Simulation summary

Calculations on the (11-20) surface of theta-TaN (space group P-6m2) (8.8 Å film) with PBE yield an electron work function of 4.4 eV. Experiment gives TaN (phase not stated) a work function of 4.3 eV (film, approximate, gate metal).